Q: What does GGA-PBEsol give for ordered In0.75Ga0.25As0.25Sb0.75 (R3m)?
A: The elastic constant C44 is 20.86 GPa, the Poisson's ratio (Hill average) is 0.291, the Vickers hardness (empirical estimate) is 3.446 GPa, the longitudinal speed of sound in a polycrystal is 3.707 km/s, the transverse speed of sound in a polycrystal is 2.013 km/s and the elastic Debye temperature is 211.7 K.

Q: What does WC give for CoPt4 (I4/mmm)?
A: The magnetic moment is 0.57 μB/atom.